Calculated properties

Compound & Symmetry & Case & Functional & ΔE_sub [eV] \\
\hline
tetragonal Zr3GeO8 & I-42m & Sn substitutional on Zr (8-fold site), 1-in-12 replacement & DFT-PBEsol & 6.12 \\